Calculated properties

compound & case & theory & remark & result \\
\hline
HCOOH(ads) → CHOH(ads) + O(ads) on Ir(111) at a CO precoverage of 3.9 nm⁻² & slab cell with a surface area of 1.03 nm² & RPBE//rev-vdW-DF2 & not checked against measurements & ΔE_rxn (species adsorbed separately) 0.49 eV \\
H-terminated Ge(001)-(2×1) except at the reaction site & reaction Cl* + H* → HCl(g) (recombinative desorption) at facing atoms of two dimer rows (Ge-Cl and Ge-H), in-plane supercell area 2.56 nm² & HSE06-D3(BJ)//r²SCAN+rVV10 & not checked against measurements; a state with two lone dangling bonds may have a lower, spin-polarized form & reaction energy including product desorption 2.43 eV \\